Computed values

Al3BN4, atomically thin sheet; HSE06@PBE; ionization energy: 6.22 eV
Au2AgPd [P-6m2], (11-20) surface, 4.3 Å film; PBE; surface energy: 1.10 J/m2
InGaAlAs3 [P3m1, no. 156], neutral In-on-As antisite (next to 1 Al and 3 In), 24-atom supercell; PBE; calculated gap between filled and empty levels: 0.000 eV
Sn2CGe(11-20) surface [R3m, no. 160], t_film = 3.9 Å; PBEsol; surface energy: 0.56 J/m2
Bi2O2Te [I4/mmm], (101) surface, 3.8 Å film; r²SCAN; surface energy: 0.38 J/m2
Mg2Zn(001) surface [C2/m, no. 12], t_film = 21.3 Å; PBEsol (remark: doubtful: the k-mesh, or the interpolation on it, may be too coarse); density of states within about 0.2 eV of the Fermi level: 0.386 states/eV per atom
TaNbTc2, (110) film, about 9 Å thick, with Hf for the outermost Ta; PBE (remark: doubtful); density of states within about 0.2 eV of the Fermi level: 0.892 states/eV per atom
In3Al3PAs5 [P3m1, no. 156]; PBE; lattice constant a: 4.168 Å; lattice constant c: 20.62 Å